Computed values

1. InGaAlP3 [Cc]: TPSSh calculated maximum bandgap in the neighbourhood of the Fermi energy 2.183 eV, calculated E_LUMO − E_HOMO 2.183 eV
2. TiZnGa(11-20) surface [P-6m2], 16.7 Å film: DFT-r2SCAN work function φ 4.66 eV
3. chromium selenide bromide [Pmmn], freestanding sheet, 1 layer: DFT (LDA) energy of cleavage 0.16 J m-2
4. Mg2Ir2Al(1 0 0) surface [Immm], 3.9 Å film: DFT-PBEsol density of states N(E) averaged over approximately E_F ± 0.2 eV 1.189 states/eV per atom
5. Mg2Au9Zn [P4/mmm], Hg at the Au position (site 1 of 4), 1 in 18: PET-OMAD-S (machine-learned potential) substitution energy 0.41 eV
6. Au3O4 [P21/c]: SevenNet-l3i5 (machine-learned potential) min. optical phonon freq. at Γ (imag. as negative) 50.81 1/cm
7. CoB2O4 [C2/c], Sb substituting for Co, 12.5% Sb: optB88-vdW (remark: not the ground state) M_tot per cell 20 Bohr magnetons, largest single-site spin moment (m_max) 2.571 Bohr magnetons
8. α-RuP4 [P21/c], (010) surface, 11.6 Å film: DFT (LDA) conduction band minimum below the vacuum level 5.19 eV
9. SrMgAl4 [P6/mmm]: HSEsol calculated bandgap 0.00 eV
10. Mg3CdZn4O8 [P3m1], neutral vacant Zn site (site 1 of 4), 48-atom cell, from the pure elements: DFT (LDA) (remark: doubtful: it includes the strain energy of another functional's geometry) formation enthalpy 5.79 eV
11. MgAuBiTe3 [P21/m]: DFT-PBEsol (remark: without LO-TO splitting) highest optical phonon frequency at Γ 259 1/cm
12. Ti2CrCo [P4/mmm]: DFT-PBEsol Debye temperature from elastic constants 471.8 K